Computed values

Calculations on Ag replacing Pb (Ag_Pb) in PbZnPd6 in P4/mmm (site fraction 1/4) with LDA (remark: doubtful: it includes the strain energy of another functional's geometry) yield a ΔE_sub of 1.1 eV.
With rSCAN, we obtain for As substituting for Sn in SnGe5Si2 in P3m1 (1 in 4) a ΔE_sub of 0.1 eV.
Calculations on Cd replacing Al (Cd_Al) in ordered Ga0.5Al0.5As0.5Sb0.5 in P3m1 (site fraction 1/9) with SevenNet-l3i5 (machine-learned potential) yield a ΔE_sub of 0.5 eV.
With optB88-vdW, we obtain for the neutral Te vacancy (V_Te) in CdSnTe2 in R-3m (vs. pure elements, 28 atoms/cell) a defect formation enthalpy ΔH_f of 1.8 eV.
Calculations on the (110) surface of TaVC2 in P4/mmm (4.4 Å thick layer) with r²SCAN yield an E_vac − E_F of 3.5 eV.
With r²SCAN, we obtain for a neutral Al antisite on the Ga site (Al_Ga) in AlGa2As3 in Cm (vs. pure elements, 30 atoms/cell) a defect formation enthalpy ΔH_f of -0.3 eV.
Calculations on the (110) surface of Al2CuCo in P4/mmm (6.1 Å thick layer) with PBEsol yield an E_vac − E_F of 4.8 eV.
With TPSS, we obtain for the (11-20) surface of HgGeNAs in P3m1 (3.9 Å thick layer) an ionization energy of 5.2 eV.
Calculations on a 2D sheet of GeBi2SeTe3 in R3m (2-layer) with vdW-DF-C09 (remark: doubtful) yield an E_vac − E_F of 5.0 eV.
With PBEsol, we obtain for CuAgNi4Sb2 in P4/mmm an electronic density of states near the Fermi level (within about 0.4 eV) of 0.546 states/eV per atom.
With HSE06, we obtain for a sheet of Pt3Se5S a computed VBM–CBM gap of 2.1 eV.
With LDA, we obtain for a 2D sheet of rhombohedral bismuth(III) selenide (1-layer-thick film) a cleavage energy E_cl of 0.3 J m-2.